Computed values

Compound & Symmetry & Method & Volume [Å3/atom] \\
\hline
MgHg4STe4 & I-4m2 & HSE06 hybrid DFT & 33.0 \\
SnCd$_2$Pb$_2$Se$_5$ & R$\bar{3}$m, rhombohedral & r2SCAN meta-GGA & 26.4 \\
NiCo$_2$Mo & I$\bar{4}$m2, tetragonal & EAM (force field) & 12.2 \\
GaInSe$_3$ & Cmc2$_1$, orthorhombic & PET-OMat-S+D3(BJ) (machine-learned potential) & 25.6 \\
Mo$_3$Ti & P2$_1$/m, monoclinic & r2SCAN meta-GGA & 15.7 \\
Rh$_4$IrNb$_5$ & P4/mmm, tetragonal & SevenNet-0 (machine-learned potential) & 16.1 \\
half-Heusler PtTiGe & F$\bar{4}$3m, cubic & DFT-LDA & 17.0 \\
BaMg5Pt2 & Immm & PET-OMat-S (machine-learned potential) & 24.0 \\
Heusler InNi$_2$Mg & Fm$\bar{3}$m, cubic & DFT-LDA & 13.8 \\
Nb$_2$La$_2$CaBa$_3$O$_{12}$ & Pm, monoclinic & r2SCAN meta-GGA & 15.7 \\
NbHf$_4$C$_2$N$_3$ & I4mm, tetragonal & PET-OMAD-S (machine-learned potential) & 11.5 \\
CdBeSe$_2$ & I$\bar{4}$2d, tetragonal & DFT (PBEsol) & 21.7 \\
Cu$_3$PdPt$_2$ & P4/mmm, tetragonal & EAM (force field) & 13.0 \\
Cr$_5$V & Cmmm, orthorhombic & r2SCAN+rVV10 & 11.5 \\
MoWS4 & P-6m2 & r2SCAN+D3(BJ) & 17.9 \\
SnMgCs$_2$ & Cmcm, orthorhombic & vdW-DF & 50.3 \\
RuZr$_2$Ge$_2$ & P4/mbm, tetragonal & r2SCAN meta-GGA & 17.5 \\
AgYCaSrSe$_4$ & P2/m, monoclinic & r2SCAN meta-GGA & 26.4 \\
SnGa$_2$ZnN$_4$ & Pmm2, orthorhombic & MACE-MPA-0 (machine-learned potential) & 12.9 \\
Ni$_4$ZrTi$_2$Si$_4$ & Immm, orthorhombic & vdW-DF2 & 14.2 \\
In$_{10}$Al$_2$Fe$_9$ & C2, monoclinic & DFT (PBEsol) & 16.3 \\
BiBa$_2$ & I4/mmm, tetragonal & DFT (PBEsol) & 43.3 \\
FeCo5 & Cmmm & SevenNet-0 (machine-learned potential) & 11.1 \\
chalcopyrite-type BeSiP$_2$ & - & HSE06 hybrid DFT & 16.6 \\
AlZn$_2$AgSe$_4$ & Fmm2, orthorhombic & HSE06 hybrid DFT & 23.9 \\
antiperovskite Na$_3$TeH & - & OFR2 & 20.0 \\
ScMnPb & P4/nmm & HISS & 22.5 \\
HfSc2Ru4In & C2/m & HSE06 hybrid DFT & 16.3 \\
PtNi$_3$Nb$_4$Si$_8$ & I$\bar{4}$2m, tetragonal & PET-OMat-S (machine-learned potential) & 14.4 \\
Cd4SeTe3 & Amm2 & r2SCAN0 & 33.1 \\
MgSc3In2 & P4/mmm & DFT (PBEsol) & 21.8 \\
GaAuCa$_2$ & Amm2, orthorhombic & r2SCAN meta-GGA & 25.8 \\